First-principles data

tetragonal ClCsLi₂Se [I4mm, No. 107] by PBEsol => mean electron mass 0.37 m_e
rhombohedral N₆NbTi₂V₃ [R3, No. 146] by PET-OMat-S (machine-learned potential) (remark: without LO-TO splitting) => top optical phonon 602 cm-1
TaIr [I41/amd] by HSE06 => calculated band gap 0.00 eV
triclinic Ag₂BeHfSeTe₃ [P1, No. 1] by PET-OMAD-S (machine-learned potential) (remark: without LO-TO splitting) => top optical phonon 445 cm-1
trigonal MgS₅Se₃Zn₇ [P3m1, No. 156] by PBEsol => long-wavelength refractive index (mean over directions) 2.500
trigonal Ca₃Nb₂O₉Sr [P3̄m1, No. 164] by r²SCAN+rVV10 => mean electron mass 0.70 m_e
cubic CrNb₂Ru [Fm3̄m, No. 225] by r²SCAN+rVV10 (remark: doubtful) => mean Fermi velocity 4.073 10⁵ m/s
orthorhombic Ge₂HfO₈Si [Cmmm, No. 65] by PBEsol => static permittivity 28.0
hexagonal CePPd [P6₃/mmc, No. 194] by PBEsol+SOC => density of states within about 0.2 eV of the Fermi level 2.724 states/eV per atom, largest spin moment on one atom 0.686 μB, largest orbital moment on one atom, in size 0.499 μB
tetragonal Co₂Mo₅W [P4̄m2, No. 115] by SevenNet-0 (machine-learned potential) => shear modulus (Hill average) 71.49 GPa, Young's modulus (Hill average) 197.8 GPa, highest zone-centre vibration of the computed cell 290.5 cm⁻¹, energy of mixing from Mo3Co and W3Co in the Pm-3n structure -15.04 meV/atom, Poisson's ratio (Hill average) 0.383, longitudinal speed of sound in a polycrystal 5.872 km/s
M'-yttrium tantalate, +1.5% shear strain between [010] and [100] by r2SCAN => energy relative to the unstrained cell 0.640 meV/atom, shear stress 1.113 GPa
orthorhombic MnNb₂Ta [Immm, No. 71] by r²SCAN+rVV10 => volume 16.0 Å³/atom
tetragonal CaO₈TiV₂ [I4̄m2, No. 119], on the lattice of CaZrV2O8 by DD-r²SCANH+SOC => calculated band gap 3.36 eV
Ga4AlP3Sb2 [R3m], on the lattice of Ga4AlAs3Sb2 by PET-MAD-S 1.6 (machine-learned potential) (remark: without LO-TO splitting) => top optical phonon 424 cm-1
orthorhombic NiPd₂Sc₆Zn₃ [Cmmm, No. 65] by r2SCAN => density 5.735 g/cm³, mean distance to the nearest neighbour 2.814 Å, lattice constant a 4.656 Å, lattice constant b 13.97 Å, lattice constant c 6.567 Å, mean distance from Ni to its 8 nearest neighbours 2.798 Å
AlCrO2Cl2 [Pmm2] by r²SCAN+D3(BJ) => volume 15.3 Å³/atom